First-principles data

Compound & Symmetry & System & Functional & Result \\
\hline
Mg4 O12 Si3 Ti1 & P1 & - & DD-r2SCANH & theoretical electronic band gap 7.86 eV \\
LuCuS2 & Cm & - & r²SCAN & total magnetic moment per atom 0.00 μ_B/atom \\
ordered CaMnSn0.5Ge0.5 & P4mm & - & r2SCAN+rVV10 & ΔHf -0.57 eV atom⁻¹ \\
Cu2 Eu1 O4 Tl1 & P2/m & - & r²SCAN & ΔHf -1.39 eV atom⁻¹ \\
TiNiP & Pnma & - & PBE & B0 192 GPa \\
Be2 F2 O4 S1 & I-42d & - & DD-r2SCANH & Eg^dir − Eg (DD-r2SCANH) 0.06 eV \\
Li2 Ni1 O4 Tc1 & P2/m & element: Tc & PBEsol+U+V (U and V by linear response) & PBEsol+U+V band gap 2.49 eV \\
Cr2TiS4 & Cm & - & r²SCAN & mean Li half-cell voltage on discharge to 0.05 V 1.19 V; specific capacity for lithium down to 0.05 V 765 mAh/g; relative volume change upon reaction with lithium down to 0.05 V 90 % \\
TlScZrS6 & C2/m & - & r2SCAN+rVV10 & total magnetic moment per atom 0.00 μ_B/atom \\
copper iron diselenide (CuFeSe2) & P-42m & - & PBE & ΔHf -0.29 eV atom⁻¹ \\
CsFeS2 & Immm & - & r²SCAN & total magnetic moment per atom 0.00 μ_B/atom \\
Mn4CuZnAl2 & P4/mmm & - & r²SCAN & theoretical electronic band gap 0.00 eV \\
Ag1 F6 Li1 Pb2 & P2_1/c & - & r²SCAN & total magnetic moment per atom 0.00 μ_B/atom \\
Os1 P4 Si2 & Pmn2_1 & - & r²SCAN & total magnetic moment per atom 0.00 μ_B/atom \\
Fe1 H2 Mg1 Ni6 & Fm-3m & - & r²SCAN & ΔHf -0.09 eV atom⁻¹ \\
Ba1 Mg2 N2 & P-3m1 & - & HSE06 & theoretical minimum direct energy gap 2.29 eV \\
NaNbSe2 & P63/mmc & - & HSE06 & theoretical minimum direct energy gap 1.57 eV \\
As2 Co1 Cr1 S2 & P2_1 & - & r²SCAN & total magnetic moment per atom 0.50 μ_B/atom \\
vacancy-ordered double perovskite Rb2SnBr6 & Fm-3m & - & rev-vdW-DF2 & atomic volume 33.5 Å3/atom \\
Cr3 Fe1 Ni2 O8 & R3m & - & r2SCAN+U & atomic volume 10.3 Å3/atom \\
Al3 La2 Sc1 & P6_3/mmc & - & r²SCAN & ΔHf -0.46 eV atom⁻¹ \\
CrRuO4 & P21/c & - & r2SCAN+U & max. atomic moment 2.21 Bohr magnetons; magnetic polarization J 0.00 T; magnitude of the spin polarization at the Fermi level 74 % \\
MnIn3P3Se & R3m & - & r²SCAN & shear modulus μ 28 GPa; elastic modulus 73 GPa \\
Co2 Pd8 Si1 & P4/mmm & - & r²SCAN & total magnetic moment per atom 0.00 μ_B/atom \\